First-principles data

r2SCAN gives the recoil ejection of GeHSiF3 from the surface of H-terminated Si0.5Ge0.5(100)-(2×1) (one H per dimer atom) after addition of 3.3 HF per nm² (GeHSiF3 group with 2 Ge–Ge bonds to the solid and its Ge at 3.13 Å below the outermost atom, launched as a whole along the outward normal, 1.22 nm² surface cell, T = 0 K) (remark: Bader's method divides the host's own bonds unreliably) a Bader charge of the kicked Ge (before the kick) of 0.21 e and a mean Bader charge of the Ge bonded to it (before the kick) of -0.21 e.